First-principles data

crystal, symmetry, system, lab value, method, remark, result
Nb2Rh3Zn, P4/mmm, -, -, HSE, -, computed band gap 0.00 eV
PtV2S6, C2/m, -, -, rVV10, -, D(E) averaged from about 0.2 eV below to about 0.2 eV above EF 0.202 states/eV per atom; Hill shear modulus 24.07 GPa; E_VRH 62.09 GPa; polycrystalline Poisson's ratio ν (Hill average) 0.290
hexagonal digallium trisulfide, -, "Cd replacing Ga (Cd_Ga) (site 2 of 2), 1 out of 12", -, r2SCAN+D3(BJ), -, net spin magnetic moment per cell 1 μ_B; largest atomic spin magnetic moment 0.391 μ_B
silver tin telluride (Ag2SnTe3), No. 36, "(100) facet, film thickness 6.7 Å", -, r²SCAN, -, E_surf 0.16 J m-2
niobium oxide (Nb4O5), No. 137, "Sb replacing Nb (Sb_Nb), 1 out of 16", -, r²SCAN, -, "lattice parameter a 6.679 angstrom; lattice parameter c 4.829 angstrom; ⟨dNN⟩ (dopant site, 5-fold coordination) 2.185 angstrom; ΔV/V (per-atom volumes) 0.905 %"
K2TlInAu4I8, No. 16, -, -, WC, doubtful, average electron effective mass 0.62 mₑ
ordered LaZn2Sn0.5Ge1.5, No. 115, "neutral Sn on the Ge site (Sn_Ge) (4-fold site), relative to the pure elements, supercell of 30 atoms", -, rev-vdW-DF2, doubtful: it includes the strain energy of another functional's geometry, E_form 0.23 eV
BSF, No. 11, "neutral F-site vacancy (V_F), 24-atom host supercell", -, r2SCAN+D3(BJ), doubtful, largest atomic spin magnetic moment 0.412 μ_B
MgZn3SSe3, Cm, "(010) surface, 8.0 Å film", -, DFT-LDA, -, computed band gap 2.21 eV
V3Mo, Fm-3m, "neutral Mo vacancy, 32-atom cell", -, r²SCAN, -, average displacement of first-nearest-neighbor atoms away from the defect site -0.130 angstrom; largest displacement of a host atom 0.130 angstrom
Ca3YAu4, Im-3m, "Na substituting for Ca, 1 in 12", -, MACE-MPA-0 (machine-learned potential), -, energy of substitution 0.90 eV
titanium vanadium tungsten silicide (TiVWSi6), No. 3, "neutral Ti-site vacancy (v_Ti), relative to the pure elements, supercell of 36 atoms", -, r²SCAN, -, E_form 3.47 eV
intermetallic Ca2ScPd3(110), No. 123, film thickness 9.5 Å, -, BEEF-vdW, -, D(E) averaged from about 0.2 eV below to about 0.2 eV above EF 0.462 states/eV per atom
MnCoGe, Pnma, "(010) surface, 3.7 Å film", -, HSEsol, doubtful: it includes the strain energy of another functional's geometry, E_surf 1.26 J m-2
intermetallic Ti3Cu2Al, No. 123, -, -, AM05, -, D(E) averaged from about 0.4 eV below to about 0.4 eV above EF 1.073 states/eV per atom
Sc5SeS5(100), No. 12, film thickness 10.9 Å, -, v2-sregTM, -, WF 3.53 eV
intermetallic Fe6CoPt2Ni(110), No. 99, film thickness 5.8 Å, -, SevenNet-l3i5 (machine-learned potential), -, E_surf 2.66 J m-2
intermetallic TaNbCrRu, No. 99, -, -, GGA-PBEsol, -, formation energy -0.22 eV atom⁻¹
NbAsO5 (niobyl arsenate), No. 85, "(100) facet, film thickness 13.2 Å", -, optB86b-vdW, -, electron affinity (EA) 5.40 eV
As2S2Se, No. 14, "freestanding sheet, layer count 1", bulk As2S2Se (amorphous): optical gap 2.1 eV, HSE06+D3, -, computed band gap 2.97 eV
elemental silicon-III, -, "substitutional Zn (Zn_Si), 1 out of 64", -, PET-OMAD-S (machine-learned potential), -, energy of substitution 0.73 eV
chromium cobalt germanide (CrCoGe), No. 194, -, -, GGA-PBEsol, -, D(E) averaged from about 0.4 eV below to about 0.4 eV above EF 1.056 states/eV per atom; electron spin polarization in an energy window around EF 26.85 %; largest atomic spin magnetic moment 1.644 μ_B
PbCd2STe2, P3m1, -, -, vdW-DF3-opt2, -, computed largest gap near EF 0.732 eV; computed E_LUMO − E_HOMO 0.732 eV
K2RuOsO2Cl8, No. 2, -, -, DFT-LDA, doubtful: it includes the strain energy of another functional's geometry, formation energy -1.39 eV atom⁻¹